Calculated properties

4H-silicon carbide, V_Si-H_i, 4H polytype, charge 0, spin 3/2, on the hexagonal site of Si, about C3v symmetry, nucleus: Si with 4 C at 1.88 to 1.89 Å, 4.61 Å from the atom with the most spin, mean of 3 alike | DD-PBE0 on HSE06 geometries (remark: a state with opposed spins is lower; not HSE06's ground state; the isotropic part lacks core polarization) | isotropic hyperfine interaction with the ²⁹Si nucleus: -1.84 MHz | axial spin-dipolar term b of the ²⁹Si A-tensor (A∥ = a_iso + 2b): -0.47 MHz
c-silicon, Zn_Si, charge -1, spin 1/2, about Cs symmetry, nucleus: Si with 4 Si at 2.36 Å, 7.73 Å from the atom with the most spin, mean of 2 alike | DD-PBE0 on HSE06 geometries (remark: the isotropic part lacks core polarization) | isotropic hyperfine interaction with the ²⁹Si nucleus: -4.74 MHz | axial spin-dipolar term b of the ²⁹Si A-tensor (A∥ = a_iso + 2b): -1.74 MHz